First-principles data

Calculations on ordered Ti3Mo0.5W0.5Co2 (I4/mmm) with PBEsol yield a DOS within ~0.4 eV of E_F of 0.937 states/eV per atom, a Voigt–Reuss–Hill shear modulus of 57.09 GPa, an E_Hill of 155.8 GPa, a maximum phonon frequency at Γ (simulation cell) of 327.4 cm^-1, an energy relative to the composition-weighted average of Ti3WCo2 and Ti3MoCo2 in their P4/mmm forms of 1.800 meV/atom and a Poisson's ratio (Hill) of 0.364.